Within optB88-vdW//rev-vdW-DF2, the elementary step BH2OC(CH3)(CHC(CH3)(O))(ads) → acac(ads) + BH2(ads) on the Ir(211) surface (acac: acetylacetonate) (remark: the same calculation in rev-vdW-DF2 missed its lab check; the barrier may be far too high, as the path may not begin at the reactant's lowest pose; the saddle is mainly another motion than the bond's breaking; further bonds break past the saddle) is found to have an ETS − E(gas-phase reactant) of -1.71 eV.

Within r2SCAN+rVV10//rev-vdW-DF2, the reaction N2H4* → NH2NH* + H* on Mo(110) precovered with 6.2 Br per nm² (1.12 nm² cell) (remark: the same calculation in rev-vdW-DF2 missed its lab check on clean surfaces' barriers; any barrier to entering the layer is left out) is found to have an ETS − E(gas-phase reactant) of -0.84 eV.

Within optB88-vdW//rev-vdW-DF2, the reaction Ru(C6H6)(chd)* → Ru(cyclo[CH2CHCHCHCHCH])(C6H6)* + H* on Ru(0001) precovered with 5.0 O per nm² (1.59 nm² cell, chd: 1,3-cyclohexadiene) (remark: the same calculation in rev-vdW-DF2 missed its lab check on clean surfaces' barriers; any barrier to entering the layer is left out) is found to have an ETS − E(gas-phase reactant) of -0.28 eV.

the reaction SiI2* → SiI* + I* on Si-terminated tetragonal WSi2(112) was studied in RPBE//rev-vdW-DF2 (remark: the saddle is mainly another motion than the bond's breaking), where its ETS − E(gas-phase reactant) equals -1.46 eV.

the reaction AlH3(N(CH3)3)* → AlH3* + N(CH3)3* on Al/Ni-terminated NiAl(110) precovered with 22.4 Ni per nm² (0.94 nm² cell) was studied in r2SCAN+rVV10//rev-vdW-DF2 (remark: the same calculation in rev-vdW-DF2 missed its lab check on clean surfaces' barriers; the barrier may be far too high, as the path may not begin at the reactant's lowest pose; may include the slab's own magnetism; only an estimate, as no saddle converged), where its ETS − E(gas-phase reactant) equals -2.28 eV.

bond cleavage in Mo(PF3)6* yielding Mo(PF3)5* and PF3* on a hexagonal MoSi2(10-11) surface terminated by Si atoms was studied in RPBE//rev-vdW-DF2, where its ETS − E(gas-phase reactant) equals 1.82 eV.

Within RPBE//rev-vdW-DF2, loss of one I atom from adsorbed SiI3CH3 to the surface, forming SiI2CH3* and I*, on Si-terminated TaSi2(10-12) is found to have an ETS − E(gas-phase reactant) of 0.76 eV.

the reaction AlH2(acac)* → AlH2* + acac* on Al-terminated θ-CuAl2(001) (acac: acetylacetonate) was studied in optB88-vdW//rev-vdW-DF2 (remark: the same calculation in rev-vdW-DF2 missed its lab check; DFT didn't follow the whole path), where its ETS − E(gas-phase reactant) equals -1.33 eV.